Computed values

Crystal; Symmetry; Method; Result
Bi2Cs2MnS5; Pnma; r2SCAN+rVV10; "electron density of states mass 1.6 m_e; effective density of conduction states at 300 K 5.1e+19 per cm³; distance to the next conduction band of its spin 0.00 eV; hole mass 6.9 m_e; hole density of states mass 9.1 m_e; effective density of valence states at 300 K 6.9e+20 per cm³"
C9H17NO3; P21; r2SCAN+rVV10; "electron density of states mass 11 m_e; effective density of conduction states at 300 K 9.4e+20 per cm³; distance to the next conduction band 0.00 eV; hole mass 18 m_e; hole density of states mass 11 m_e; effective density of valence states at 300 K 9.6e+20 per cm³"
CoMoO6Sr2; C2/m; r2SCAN+U; "electron density of states mass 2.4 m_e; effective density of conduction states at 300 K 9.3e+19 per cm³; distance to the next conduction band of its spin 0.24 eV; hole mass 5.7 m_e; hole density of states mass 9.0 m_e; effective density of valence states at 300 K 6.8e+20 per cm³"
C8H10Li4O13; C2221; r2SCAN+rVV10; "electron density of states mass 3.6 m_e; effective density of conduction states at 300 K 1.7e+20 per cm³; distance to the next conduction band 0.00 eV; hole mass 11 m_e; hole density of states mass 13 m_e; effective density of valence states at 300 K 1.2e+21 per cm³"